r2SCAN+rVV10 predicts that AsTeF (space group P2) has a calculated least direct gap of 0.46 eV. r2SCAN+rVV10 predicts that SnHf₂O₆ (space group P2₁/c, no. 14) has a calculated band gap of 2.35 eV. DFT-r2SCAN gives MnAuSi2 (space group Pmm2) (remark: the magnetic order is undecided) a largest atomic moment of 4.31 μB, a magnetisation of 0.15 T, a size of the spin polarisation at Fermi level of 12 % and a lead of parallel spins over the best other order of -7 meV per magnetic atom. DFT-r2SCAN predicts that TiSi (space group I4₁/amd, no. 141) has a bulk modulus of 155 GPa. DFT-r2SCAN predicts that FeS (space group P2/c, no. 13) has a calculated band gap of 0.00 eV. In experiments on FeS (P-62c), the band gap is 0.1 eV (p-type). HSE06 with spin-orbit coupling gives BaSb2 (space group P21/m) a narrowing of HSE06's band gap by spin-orbit coupling of 0.00 eV and a band gap by HSE06 without spin-orbit coupling of 0.00 eV. DFT-r2SCAN predicts that Sr5O4 (space group Cmcm) has a magnetic moment of 0.00 μB per atom. DFT-r2SCAN gives Ga2WN4 (space group I-42d) a magnetic moment of 0.00 μB per atom. DFT-r2SCAN predicts that ZrSc₂BaO₆ (space group C2/m, no. 12) has a volume of 16.6 Å³ per atom. r2SCAN+rVV10 predicts that the (201̄) surface plane of Eu₂CsF₇ (space group C2/m, no. 12) has an ionization energy of 6.15 eV. r2SCAN+rVV10 gives AgMg₃Sb₃ (space group P4/nmm, no. 129) a magnetic moment of 0.00 μB per atom. DFT-r2SCAN predicts that InTiN2 (space group R-3m) has a volume of 11.2 Å³ per atom. DFT-r2SCAN gives NiCo₃U₄ (space group Pmm2, no. 25) (remark: the magnetic order is undecided) a magnetic moment of 0.00 μB per atom. DFT-r2SCAN predicts that MnZr3N5 (space group P2/m) has a largest atomic moment of 3.10 μB, a magnetisation of 0.00 T and a lead of parallel spins over the best other order of -19.1 meV per magnetic atom. DFT-HSE06 gives ZnSiO3 (space group I-4m2) a calculated least direct gap of 5.35 eV. r2SCAN+rVV10 predicts that CuRhRaH₆ (space group C2/m, no. 12) has a density of 5.98 g/cm³, an energy above competing phases of -6 meV/atom and a cohesive energy of 3.21 eV/atom.